We ran r2SCAN meta-GGA on a Ga atom (with a share of the trapped electrons; neighbours O at 1.83, 1.86 and 1.87 Å; nearest metal In at 2.75 Å; 1.43 Å from the defect) at an O vacancy with one H 4.0 Å away (charge -1; as H on metal; the missing O was bonded to 1 In, 1 Ga and 1 Zn; the metals nearest to the vacant site are Ga at 1.4 Å, In at 1.7 Å, Zn at 2.2 Å, Zn at 3.3 Å and In at 3.5 Å) in amorphous form of InGaZnO$_4$ (remark: a learned potential made the glass; metals trap two of the electrons, and in HSE06 such forms are almost never as stable as charge +1) and found that its number of s electrons gained within the atom's sphere on introducing the defect is 0.06.

When a Ga atom (with a share of the trapped electrons; neighbours O at 1.87, 1.89 and 1.89 Å; nearest metal Zn at 2.41 Å; 1.49 Å from the defect) at an O vacancy with one H 2.3 Å away (charge -1; as H on metal; the missing O was bonded to 1 Ga and 3 Zn; the metals nearest to the vacant site are Zn at 1.3 Å, Ga at 1.5 Å, Zn at 2.0 Å, Zn at 2.4 Å and Zn at 3.5 Å) in amorphous Ga-Zn mixed oxide with a molar Ga-to-Zn ratio of 1:5 is calculated with r2SCAN meta-GGA (remark: a learned potential made the glass; metals trap two of the electrons, and in HSE06 such forms are almost never as stable as charge +1), the number of s electrons gained within the atom's sphere on introducing the defect is 0.08.

When an In atom (with a share of the trapped electrons; neighbours O at 2.10, 2.13, 2.17 and 2.22 Å; nearest metal Zn at 2.98 Å; 1.97 Å from the defect) at an O vacancy (charge 0; the missing O was bonded to 3 In and 1 Zn; nearest metals In at 2.0 Å, In at 2.2 Å, In at 2.5 Å, Zn at 3.3 Å and In at 3.5 Å) in amorphous In-Zn mixed oxide with a molar In-to-Zn ratio of 5:1 is calculated with r2SCAN meta-GGA (remark: a learned potential made the glass; it may ionize in a larger cell), the number of s electrons gained within the atom's sphere on introducing the defect is 0.09.

When an In atom (with a share of the trapped electrons; neighbours O at 2.16, 2.19, 2.22 and 2.28 Å; nearest metal In at 2.95 Å; 2.94 Å from the defect) at interstitial H (charge -1; as a hydroxyl; nearest metals In at 2.4 Å, In at 2.5 Å, In at 2.7 Å, In at 2.9 Å and Ga at 3.2 Å) in a-InGaZnO (In:Ga:Zn = 10:1:1) is calculated with r2SCAN meta-GGA (remark: a learned potential made the glass; it may ionize in a larger cell; metals trap two of the electrons, and in HSE06 such forms are almost never as stable as charge +1; includes a lasting rearrangement of the glass), the number of s electrons gained within the atom's sphere on introducing the defect is 0.13.

We ran r2SCAN meta-GGA on a Ga atom (with a share of the trapped electrons; neighbours O at 1.90, 1.96 and 2.01 Å; nearest metal Ga at 2.62 Å; 1.43 Å from the defect) at an O vacancy with one H 2.9 Å away (charge -1; as H on metal; the missing O was bonded to 1 In and 2 Ga; the metals nearest to the vacant site are Ga at 1.4 Å, Ga at 1.6 Å, In at 2.2 Å, Ga at 2.8 Å and Ga at 3.5 Å) in a-InGaZnO (In:Ga:Zn = 2:3:1) (remark: a learned potential made the glass; metals trap two of the electrons, and in HSE06 such forms are almost never as stable as charge +1) and found that its number of s electrons gained within the atom's sphere on introducing the defect is 0.13.

We ran r2SCAN meta-GGA on a Zn atom (with a share of the trapped electrons; neighbours O at 1.96, 2.10 and 2.13 Å; nearest metal Ga at 2.59 Å; 1.66 Å from the defect) at an O vacancy (charge 0; the missing O was bonded to 2 Ga and 1 Zn; nearest metals Ga at 1.6 Å, Zn at 1.7 Å, Ga at 2.8 Å, Zn at 3.0 Å and Ga at 3.2 Å) in amorphous Ga-Zn oxide (Ga:Zn = 1:1) (remark: a learned potential made the glass) and found that its number of s electrons gained within the atom's sphere on introducing the defect is 0.06.

When an In atom (with a share of the trapped electrons; neighbours O at 2.13, 2.14, 2.24 and 2.35 Å; nearest metal In at 2.79 Å; 2.84 Å from the defect) at interstitial H (charge -1; as a hydroxyl; nearest metals Ga at 2.6 Å, In at 2.7 Å, In at 2.9 Å, In at 2.9 Å and Ga at 2.9 Å) in amorphous In-Ga mixed oxide with a molar In-to-Ga ratio of 1:1 is calculated with r2SCAN meta-GGA (remark: a learned potential made the glass; metals trap two of the electrons, and in HSE06 such forms are almost never as stable as charge +1), the number of s electrons gained within the atom's sphere on introducing the defect is 0.14.

When a Ga atom (with a share of the trapped electrons; neighbours O at 1.85, 1.87 and 1.90 Å; nearest metal Ga at 2.44 Å; 3.36 Å from the defect) at interstitial H (charge -1; as a hydroxyl; nearest metals Ga at 2.4 Å, Ga at 2.6 Å, Ga at 3.0 Å, Ga at 3.4 Å and Ga at 3.4 Å) in amorphous form of Ga$_2$O$_3$ is calculated with r2SCAN meta-GGA (remark: a learned potential made the glass; metals trap two of the electrons; includes a lasting rearrangement of the glass), the number of s electrons gained within the atom's sphere on introducing the defect is 0.10.